monoclinic LiMg3B8C8 (space group #3); DFT (r2SCAN); formation energy per atom -0.2 eV atom⁻¹
rhombohedral MgZrN2 (space group #166); DFT (r2SCAN); ρ 5.21 g/cc; signed distance to the hull of all other phases (positive above) 12 meV per atom; E_coh 5.84 eV atom⁻¹
hexagonal MgAu2Ga (space group #194); DFT (r2SCAN); bulk elastic modulus 107 GPa
cubic FeV4S8 (space group #216); DFT (r2SCAN); formation energy per atom -1.1 eV atom⁻¹
NaHgAsS4 (space group I-4), (100) surface; r2SCAN+rVV10; surface energy per unit area 0.3 J/m2
hexagonal niobium monosulfide (space group #187); r2SCAN, from the Fermi surface; average plasma frequency 6.09 eV
tetragonal Li2Zn2Ga2AsP3 (space group #115), temperature: 300; Boltzmann equation in PET-MAD, on a structure that the potential relaxed and DFT didn't; relative coherence contribution to the lattice thermal conductivity at 300 K (BTE, machine-learned potential) 1.40 %; four-phonon scattering fraction for heat-carrying phonons at 300 K (BTE, MLIP) 6.3 %; mean free path above which phonons carry half of the heat at 300 K (Boltzmann transport, machine-learned potential) 124.6 nm; lattice thermal conductivity along the a axis at 300 K from the Boltzmann transport equation with a machine learning interatomic potential 10.10 W/m·K; κ_lat along the b axis at 300 K from the phonon Boltzmann equation with a machine-learned potential 10.10 W/m·K; lattice thermal conductivity κL in the c direction at 300 K from the phonon BTE with a machine learning interatomic potential 7.99 W/m·K
monoclinic AlH2SICl2 (space group #4); hybrid DFT (HSE06); calculated smallest valence-to-conduction band separation at the same k-point 5.39 eV
monoclinic Zr5AlSi2N (space group #15); DFT (r2SCAN); volume 17 Å3/atom
orthorhombic YbTa2O6 (space group #62), temperature: 300; DFT (r2SCAN); largest eigenvalue of κ_lat (r2SCAN, phonon BTE, T = 300 K) 10.12 W/m·K; lattice contribution to the thermal conductivity at 300 K (directional average, single isotope per element, r2SCAN + BTE) 7.09 W/m·K; τ_4ph⁻¹/τ_tot⁻¹ for heat-carrying modes (r2SCAN-BTE, T = 300 K) 4.3 %; cutoff MFP giving half of the total lattice thermal conductivity at 300 K by the BTE with the r2SCAN meta-GGA 21.5 nm; lattice thermal conductivity κa at 300 K from r2SCAN BTE calculations 5.74 W/m·K; b-axis lattice thermal conductivity at 300 K from the Boltzmann transport equation with r2SCAN 10.12 W/m·K
monoclinic LuPd2Ag2 (space group #12); DFT (r2SCAN); magnetic moment per atom 0.0 Bohr magnetons per atom
tetragonal Cs8AlO4 (space group #140); DFT (r2SCAN); formation energy per atom -1.4 eV atom⁻¹